First-principles data

## alpha-quartz SiO2 (P3221), C on Si's site, charge 0, C2 symmetry, local vibrational mode: the 2nd highest of 6, in a phonon gap
r²SCAN results
proportion of the vibrational mode's kinetic energy localised on the carbon of the defect: 0.35
mode kinetic energy fraction on O at 1.40 Å from the defect C atom (higher value of 2 such neighbors): 0.13
KE(O)/KE(mode) for O at 1.40 Å from defect C (lower ratio of 2 such atoms): 0.12
mode kinetic energy fraction on O at 1.38 Å from the defect C atom (higher value of 2 such neighbors): 0.06
KE(O)/KE(mode) for O at 1.38 Å from defect C (lower ratio of 2 such atoms): 0.06
kinetic energy distribution (KED) fraction for one oxygen atom in the vicinity of the defect: 0.03

## Si, interstitial C neighboring substitutional Te, charge +2, C1 symmetry, local vibrational mode: the 3rd highest of 5, mostly of atoms other than the defect's C
r²SCAN results
kinetic energy fraction of the mode localized on a Si neighbor at 1.80 Å from the defect C: 0.02

## ZnO, interstitial H neighboring interstitial H, charge 0, C3v symmetry, local vibrational mode: the 3rd highest of 3, mainly a rattling of the whole H2 molecule
r²SCAN results
mode kinetic energy fraction on one of the two defect H atoms: 0.41
mode kinetic energy fraction on the second of the defect's two H atoms: 0.40
inclination to the c axis of the motion of one atom of the defect's hydrogen pair: 1 degrees

## cubic In₂O₃, N on the O site neighboring Ge on the In site, charge 0, C1 symmetry, local vibrational mode: the only one
r²SCAN results
proportion of the vibrational mode's kinetic energy localised on the nitrogen of the defect: 0.80
fraction of the mode's kinetic energy on one O atom 2.68 Å from the defect N atom: 0.06
angle between ⟨110⟩ and the displacement of the defect N atom: 8 degrees

## ordered Hf₀.₅Zr₀.₅O₂ (Pc), interstitial H neighboring C on the O site, polar orthorhombic phase, Hf and Zr in alternate (001) planes, charge -1, at a 4-fold site of O, C1 symmetry, local vibrational mode: the 3rd highest of 3
r²SCAN results
remark: may lie within the host's longitudinal optical band
proportion of the vibrational mode's kinetic energy localised on the carbon of the defect: 0.44
proportion of the vibrational mode's kinetic energy localised on the hydrogen of the defect: 0.29
fraction of the mode's kinetic energy on one O atom 2.64 Å from the defect C atom: 0.03

## 4H-SiC, Si-on-C antisite neighboring Cl on the C site, 4H polytype, charge +1, Cs symmetry, local vibrational mode: the 2nd highest of 3, in a phonon gap
r²SCAN results
remark: the structure may be metastable in r2SCAN
proportion of the vibrational mode's kinetic energy localised on the silicon of the defect: 0.44
mode KE fraction on Si at 2.14 Å from the defect Si (maximum over 2 such atoms): 0.21
fraction of the mode's kinetic energy on a Si atom 2.14 Å from the defect Si (smaller fraction of 2 such atoms): 0.15
inclination to the c axis of the motion of the silicon atom in the defect: 86 degrees

## GaN, Li on the Ga site neighboring Ge on the Ga site, charge -1, Cs symmetry, local vibrational mode: the 4th highest of 8, mainly a stretch of N-Li, in a phonon gap
r²SCAN results
fraction of the mode's kinetic energy on one N atom 2.02 Å from the defect Li atom: 0.32
proportion of the vibrational mode's kinetic energy localised on the lithium of the defect: 0.16
mode kinetic energy fraction on N at 2.01 Å from the defect Li atom (higher value of 2 such neighbors): 0.14
KE(N)/KE(mode) for N at 2.01 Å from defect Li (lower ratio of 2 such atoms): 0.12
kinetic energy distribution (KED) fraction for one nitrogen atom in the vicinity of the defect: 0.06
kinetic energy distribution (KED) fraction for one gallium atom in the vicinity of the defect: 0.02

## MgO, Na on the Mg site neighboring B on the Mg site, charge 0, Cs symmetry, local vibrational mode: the 2nd highest of 4
r²SCAN results
proportion of the vibrational mode's kinetic energy localised on the boron of the defect: 0.73
fraction of the mode's kinetic energy on one O atom 1.43 Å from the defect B atom: 0.10
mode kinetic energy fraction on O at 1.40 Å from the defect B atom (higher value of 2 such neighbors): 0.07
KE(O)/KE(mode) for O at 1.40 Å from defect B (lower ratio of 2 such atoms): 0.07
angle between ⟨111⟩ and the displacement of the defect B atom: 21 degrees

## β-Si₃N₄, vacant N site neighboring C on the Si site, charge +3, Cs symmetry, local vibrational mode: the highest of 2, mainly a stretch of N-C
r²SCAN results
proportion of the vibrational mode's kinetic energy localised on the carbon of the defect: 0.63
fraction of the mode's kinetic energy on one N atom 1.38 Å from the defect C atom: 0.22
mode kinetic energy fraction on N at 1.40 Å from the defect C atom (higher value of 2 such neighbors): 0.03
KE(N)/KE(mode) for N at 1.40 Å from defect C (lower ratio of 2 such atoms): 0.03
inclination to the c axis of the motion of the carbon atom in the defect: 89 degrees

## cubic diamond (C), interstitial H neighboring substitutional As, charge 0, C3v symmetry, local vibrational mode: the 2nd highest of 2, 2-fold degenerate
r²SCAN results
proportion of the vibrational mode's kinetic energy localised on the hydrogen of the defect: 0.94

## β-Ga₂O₃ (C2/m), interstitial H neighboring Hf on the Ga site, charge 0, at a 6-fold site of Ga, Cs symmetry, local vibrational mode: the 2nd highest of 3
r²SCAN results
proportion of the vibrational mode's kinetic energy localised on the hydrogen of the defect: 0.93
fraction of the mode's kinetic energy on one O atom 2.26 Å from the defect H atom: 0.05

## m-HfO₂, interstitial H neighboring C on the O site, charge +1, at a 3-fold site of O, C1 symmetry, local vibrational mode: the highest of 3, mainly a stretch of C-H
r²SCAN results
proportion of the vibrational mode's kinetic energy localised on the hydrogen of the defect: 0.93
proportion of the vibrational mode's kinetic energy localised on the carbon of the defect: 0.07